First-principles data

crystal  symmetry  system  theory  remark  surface energy [J m-2]
(001) Sc$_4$O$_5$ surface  I4/m  8.6 Å thick layer  HSE06  doubtful: it includes the strain energy of another functional's geometry  0.91
(110) InNbZr$_2$ surface  P4/mmm  9.9 Å thick layer  HSE12s+SOC  doubtful: it includes the strain energy of another functional's geometry  1.81
(101) Fe$_2$Sc$_3$Mg surface  P4/mmm  11.9 Å thick layer  LDA  doubtful: it includes the strain energy of another functional's geometry  2.25
(001) Nb$_4$TiC$_4$ surface  I4/m  8.9 Å thick layer  r2SCAN  -  1.84
ZnWN2  P63/mmc  (11-20) surface, 4.3 Å film  r2SCAN  -  2.63
(110) Sc$_4$PS$_4$ surface  I4/m  11.5 Å thick layer  r2SCAN  -  1.09
(110) NiPdCo$_3$Fe$_5$ surface  P4mm  7.6 Å thick layer  HSE06  doubtful: it includes the strain energy of another functional's geometry  2.13
(010) CdMgSSe surface  Cm  8.3 Å thick layer  PBEsol  -  0.42
(10$\bar{1}$0) InRuSc surface  P$\bar{6}$2m  10.9 Å thick layer  MS1  doubtful: it includes the strain energy of another functional's geometry  1.53
(11$\bar{2}$0) PtTbP surface  P$\bar{6}$m2  4.1 Å thick layer  r2SCAN  -  1.40
(010) Y$_2$Ba$_2$O$_5$ surface  C2/m  4.3 Å thick layer  HSE06  -  0.47
Na3LaCl6  R-3  (11-20) surface, 10.5 Å film  PBEsol  -  0.28
(010) Ni$_3$Y$_2$B$_6$ surface  Cmmm  8.6 Å thick layer  PBEsol  -  3.05
Sc5IrNi4  P4/mmm  (110) surface, 8.8 Å film  r2SCAN  -  1.52
(010) YGe$_2$NbO$_6$ surface  Amm2  12.4 Å thick layer  LDA  doubtful: it includes the strain energy of another functional's geometry  0.80
(101) GaKPo$_2$ surface  I4/mcm  11.0 Å thick layer  r2SCAN+D3(BJ)-ATM  -  0.36